Simulation summary

Y5InSe4 [I4/m] by r2SCAN+rVV10 => G-modulus 44 GPa, elastic modulus 111 GPa
triclinic Ca₂Al₃O₆F [P1̄] by r2SCAN+rVV10 => G-modulus 49 GPa, elastic modulus 126 GPa
orthorhombic Sc₃Ir₄Al [Pmmm] by r²SCAN => G-modulus 96 GPa, elastic modulus 247 GPa
matlockite (PbClF) [P4/nmm] by r²SCAN => G-modulus 21 GPa, elastic modulus 56 GPa
cubic TaMo₃ [Fm3̄m] by r²SCAN => G-modulus 110 GPa, elastic modulus 288 GPa
orthorhombic ScHfSi₂ [Amm2] by r²SCAN => G-modulus 87 GPa, elastic modulus 213 GPa
rutile TiO₂ by r²SCAN => G-modulus 121 GPa, elastic modulus 309 GPa [experiment: shear modulus = 111.5 GPa (polycrystal, 298 K, density 4250 kg/m3, read from graph), Young's modulus = 283 GPa (rutile, ceramic)]
tetragonal ordered Cd₀.₅Zn₀.₅SiAs₂ [I4̄] by r2SCAN+rVV10 => G-modulus 41 GPa, elastic modulus 103 GPa
trigonal La₂LuSe₃ [P3̄m1] by r²SCAN => G-modulus 37 GPa, elastic modulus 96 GPa
tetragonal AgAlSiTe₄ [I4̄] by r²SCAN => G-modulus 18 GPa, elastic modulus 46 GPa
filled skutterudite NdFe₄Sb₁₂ by r²SCAN => G-modulus 60 GPa, elastic modulus 143 GPa
layered perovskite Sr₂Nb₂O₇ [Cmc2₁] by r²SCAN => G-modulus 62 GPa, elastic modulus 155 GPa
K2SiN2 [Ibam] by r²SCAN => G-modulus 21 GPa, elastic modulus 55 GPa
triclinic Ho₄Zr₃O₁₂ [P1̄] by r²SCAN => G-modulus 83 GPa, elastic modulus 216 GPa
monoclinic Bi₂MgSnO₆ [P2₁/c] by r2SCAN+rVV10 => G-modulus 71 GPa, elastic modulus 185 GPa
orthorhombic CCl₂F₂ [Fdd2] by r2SCAN+D4 => G-modulus 3 GPa, elastic modulus 7 GPa